Simulation summary

Compound & Symmetry & System & Theory & Remark & top zone-centre optical mode [cm⁻¹] \\
\hline
Al$_5$P$_3$AsSb & R3m, no. 160 & using the Ga$_5$P$_3$AsSb cell parameters & DFT (PBEsol) & without LO-TO splitting & 444 \\
BaAgSeF & P4/nmm & +1% uniaxial strain along [100] & DFT (PBEsol) & without LO-TO splitting & 261 \\
ScAgZnAl & F$\bar{4}$3m, no. 216 & using the ScCuZnAl cell parameters & PET-OMAD-S (machine-learned potential) & without LO-TO splitting & 292 \\
Mn$_2$CoGa & F$\bar{4}$3m, no. 216 & +1.6% equibiaxial strain in (111) & DFT (PBEsol) & doubtful; without LO-TO splitting & 289 \\